DFT results

With rev-vdW-DF2, we obtain for the elementary step Ru(CH3CH(CH2)CH3)F4* → RuF4* + CH3CH(CH2)CH3* over Al–Ru-terminated RuAl(110) (remark: this method missed its lab check) an Ea from the adsorbed reactant of 1.55 eV.
Calculations on CH3CH2I(a) → CH2CH2I(a) + H(a) on the Pt(111) facet with optB88-vdW//rev-vdW-DF2 (remark: the same calculation in rev-vdW-DF2 missed its lab check; further bonds break past the saddle) yield an Ea from the adsorbed reactant of 0.29 eV and an apparent activation barrier, referenced to the gas-phase reactant of -0.90 eV.
With r²SCAN+rVV10//rev-vdW-DF2, we obtain for the reaction Co(CO)3(NO)* → Co(CO)2(NO)* + CO* on Al/Co-terminated CoAl(110) precovered with 4.4 CH3 per nm² (0.91 nm² cell) (remark: the same calculation in rev-vdW-DF2 missed its lab check on clean surfaces' barriers; the layer rearranges into a higher form than its reference, and a lower one may exist; the saddle has no imaginary mode on a rigid slab; the slab's lower magnetic state isn't used; further bonds break past the saddle) an Ea from the adsorbed reactant of 0.01 eV.
Calculations on the reaction cyclo[CH(CH3)CH2N(CH3)2SiO]* → SiN(CH2CH(CH3)(O))(CH3)2* on Ni(111) with rev-vdW-DF2 (remark: this method missed its lab check) yield an Ea from the adsorbed reactant of 1.34 eV.
Calculations on the reaction Co(iPr-dad)2* → Co(iPr-dad)* + iPr-dad* on Si-terminated CoSi2(111) precovered with 5.4 Cl per nm² (1.49 nm² cell, iPr-dad: 1,4-diisopropyl-1,4-diazabutadiene) with r²SCAN+rVV10//rev-vdW-DF2 (remark: the same calculation in rev-vdW-DF2 missed its lab check on clean surfaces' barriers; DFT didn't follow the whole path) yield an Ea from the adsorbed reactant of 1.37 eV and an apparent activation barrier, referenced to the gas-phase reactant of -0.10 eV.
Calculations on the reaction Ru(CH2CHCH2)2(cod)* → Ru(cyclo[CCH2CH2CHCHCH2CH2CH])(CH2CHCH2)2* + H* on Ru(0001) precovered with 7.5 CO per nm² (1.59 nm² cell, cod: 1,5-cyclooctadiene) with RPBE//rev-vdW-DF2 (remark: the barrier may be too high, as the path starts above the reactants' lowest state; the reactant is unbound in this method, so this means little) yield an Ea from the adsorbed reactant of 2.35 eV.
Calculations on the reaction Si3H8* → SiH3SiH2SiH2* + H* on Si-terminated tetragonal MoSi2(112) precovered with 1.8 C6H6 per nm² (lateral cell area: 1.65 nm²) with rev-vdW-DF2 (remark: this method missed its lab check on clean surfaces' barriers) yield an Ea from the adsorbed reactant of 0.74 eV.
With r²SCAN+rVV10//rev-vdW-DF2, we obtain for the reaction OCHCC(O)O* → CC(O)O* + HCO* on Ir(100) (remark: the same calculation in rev-vdW-DF2 missed its lab check) an Ea from the adsorbed reactant of 1.23 eV.
Calculations on *CH3NH2 → *CH2NH2 + *H on Ni2Al3(10-11) (Al-terminated) with optB88-vdW//rev-vdW-DF2 (remark: the same calculation in rev-vdW-DF2 missed its lab check) yield an Ea from the adsorbed reactant of 1.42 eV and an apparent activation barrier, referenced to the gas-phase reactant of 0.09 eV.
With optB88-vdW//rev-vdW-DF2, we obtain for the reaction SiH2I2* → SiHI2* + H* on Si-terminated C54-TiSi2(111) precovered with 8.8 Si per nm² (1.36 nm² cell) (remark: the same calculation in rev-vdW-DF2 missed its lab check on clean surfaces' barriers) an Ea from the adsorbed reactant of 0.86 eV, a reverse activation barrier from the separately adsorbed products of 1.44 eV and an apparent activation barrier, referenced to the gas-phase reactant of 0.21 eV.
Calculations on N2O(ad) → N2(ad) + O(ad) on Cp/Mo(110) (Cp precoverage 2.3 × 10¹⁴ cm⁻²) (lateral cell area: 1.75 nm²) with rev-vdW-DF2 (remark: this method missed its lab check on clean surfaces' barriers; an adsorbed state may be short-lived; it may split as it lands) yield an Ea from the adsorbed reactant of 0.03 eV.
Calculations on the reaction AlI3* → AlI2* + I* on Al/Ni-terminated NiAl(110) precovered with 3.2 CH2CHCH2 per nm² (0.94 nm² cell) with rev-vdW-DF2 (remark: this method missed its lab check on clean surfaces' barriers; the layer rearranges into a higher form than its reference, and a lower one may exist; the surface itself rearranges) yield an Ea from the adsorbed reactant of 0.38 eV.
With optB88-vdW//rev-vdW-DF2, we obtain for the reaction NiCp(NO)* → Ni(NO)* + (Cp)* on Ni/Si-terminated NiSi(111) precovered with 1.9 (Cp) per nm² (1.54 nm² cell) (remark: the same calculation in rev-vdW-DF2 missed its lab check on clean surfaces' barriers; the surface itself rearranges; only an estimate, as no saddle converged) an Ea from the adsorbed reactant of 1.37 eV and an apparent activation barrier, referenced to the gas-phase reactant of -1.42 eV.
Calculations on the reaction Hf(NH2)Cp2Cl* → HfCp2Cl* + NH2* on Hf/N-terminated HfN(100) with rev-vdW-DF2 (remark: this method missed its lab check) yield an Ea from the adsorbed reactant of 0.83 eV.
With rev-vdW-DF2, we obtain for the reaction Rh(C2H4)2(acac)* → Rh(C2H4)2* + acac* on Rh(111) precovered with 1.3 acac per nm² (1.57 nm² cell, acac: acetylacetonate) (remark: this method missed its lab check on clean surfaces' barriers) an Ea from the adsorbed reactant of 0.56 eV and a transition-state destabilisation relative to the clean surface, both energies referenced to the gas (positive = less stable) of 0.28 eV.
With optB88-vdW//rev-vdW-DF2, we obtain for the reaction Zr(CH3)2(Cp)* → Zr(CH3)(Cp)* + CH3* on Si-terminated ZrSi2(021) (axes c < a < b) (remark: the same calculation in rev-vdW-DF2 missed its lab check) an Ea from the adsorbed reactant of 0.19 eV.